According to rev-vdW-DF2, neutral tellurium on the aluminum site (TeAl) in Ge2SbAlTe5 (P3m1) (36 atoms/cell) (remark: doubtful) has a net μ_spin per cell of 0.437 μB and a highest spin magnetic moment among all atomic sites of 0.050 μB. According to PBE, a neutral carbon-site vacancy (VC) in antiperovskite AlSc3C (40 atoms/cell) has an average outward displacement of the defect's nearest neighbors of 0.048 Å and a maximum change in position of a host atom of 0.048 Å. According to r2SCAN, a neutral indium-site vacancy (VIn) in ordered In0.25Al0.75N (P3m1) (32 atoms/cell) (remark: doubtful) has a net μ_spin per cell of 3 μB. According to r2SCAN, In3GaP4 (Amm2) has a volume per atom of 24.3 Å^3/atom. At the PBE+D2 level, Co2Fe (P-3m1) shows a density of states N(E) averaged over approximately E_F ± 0.2 eV of 0.975 states/eV per atom, a mean carrier speed at the Fermi energy of 3.119 10⁵ m/s, a spin polarization near E_F of -59.14 % and a highest spin magnetic moment among all atomic sites of 2.417 μB. At the PBE level, the (010) surface of Zn3STe2 (Cm) (6.3 Å film) shows a mean NN distance of 2.444 Å, a height difference between the highest and lowest nuclei in the film of 4.868 Å and a shortest interatomic distance d_min of 2.304 Å. At the PET-MAD-S 1.6 (machine-learned potential) level, a neutral lanthanum-site vacancy (VLa) in IrLaSi3 (I4mm) (pure-element reservoirs, 25-atom supercell) shows a ΔE_f of 4.39 eV. According to LDA, Mg2SnSiN4 (I-4) (remark: doubtful: it includes the strain energy of another functional's geometry) has an enthalpy of formation of -1.02 eV per atom. At the LDA level, calcite (calcium carbonate) shows a calculated electronic band gap of 4.91 eV. At the PBE level, ordered PdGe0.5Si0.5 (010) (P21/m) (d_slab = 5.2 Å) (remark: doubtful: it includes the strain energy of another functional's geometry) shows a specific surface energy of 1.26 J m⁻². According to vdW-DF-cx, a two-dimensional structure of ordered Zr0.5Ti0.5Se2 (P2/m) (number of layers: 3) has a workfunction of 5.51 eV. At the MACE-MPA-0 (machine-learned potential) level, ordered Cd0.2Mg0.6Hg0.2S0.8Te0.1Se0.1 (Pm) shows an enthalpy of formation of -0.94 eV per atom. According to PET-OMat-S+D3(BJ) (machine-learned potential), a neutral P vacancy in BP (I-4m2) (under +1.6% of biaxial strain in the (001) plane, 32-atom cell, P-rich) has a ΔE_f of 6.06 eV. At the r2SCAN level, the (11-20) surface of BaNa2S2 (P-3m1) (9.1 Å film) shows a mean NN distance of 2.804 Å, a height difference between the highest and lowest nuclei in the film of 6.696 Å and a shortest interatomic distance d_min of 2.709 Å. At the PBEsol level, tetragonal tin monophosphide shows a volume per atom of 21.6 Å^3/atom. At the LDA level, ZnMg2O3 (001) (Immm) (d_slab = 13.6 Å) shows an E_vac − E_VBM of 4.57 eV. According to rigid-ion Morse (force field), ordered Sn0.5Ge0.5TiO4 (P3) has a bulk modulus of 53 GPa. When CrN (phase not stated) is measured, the ordered moment is 2.4 μB (for Cr, 77 K). According to LDA, chromium mononitride (CrN) (I4/mmm) has a density of states N(E) averaged over approximately E_F ± 0.4 eV of 0.797 states/eV per atom and a highest spin magnetic moment among all atomic sites of 1.541 μB. At the PBEsol level, ordered Hf0.6Zr0.4N (Immm) shows a bulk modulus of 283 GPa. According to PBE, Ga6As2PSb3 (P31m) has a volume per atom of 26.3 Å^3/atom. According to PBEsol, a neutral Se-on-S antisite (site 2 of 2) in Li2In2SeS3 (C2) (48-atom cell, from the pure elements) has a ΔE_f of 0.25 eV. According to PBE, substitutional manganese on the cobalt site (MnCo) in B20 cobalt monosilicide (1 out of 16) (remark: doubtful: the moment doesn't fit the electron count, so bands are partly filled on this k-mesh) has a net μ_spin per cell of 1.738 μB and a highest spin magnetic moment among all atomic sites of 0.617 μB. At the PBEsol level, RuSn2Ba3O9 (P-3m1) shows a formation energy referenced to the Pm-3m phases of BaSnO3 and BaRuO3 of 36.57 meV/atom. According to PBE+D3(BJ), Se2S (C2) has a mean bond length at the Se site for 2-fold coordination of 2.351 Å and a mean bond length at the S site for 2-fold coordination of 2.269 Å.